Computed values

| Crystal | Symmetry | Theory | Calculated density [g/cc] | Mean distance to the closest neighbouring atom [Å] | Lattice parameter a [Å] | Unit cell dimension c [Å] | Mean Ag-site bond distance (CN = 8) [Å] |
|---|---|---|---|---|---|---|---|
| AgAu2Sn4 | R-3m | r2SCAN meta-GGA | 9.648 | 2.827 | 4.545 | 28.18 | 2.913 |